First-principles data

* SrS3 in Aea2, (100) surface, 10.1 Å film: PBEsol VBM depth below vacuum 4.46 eV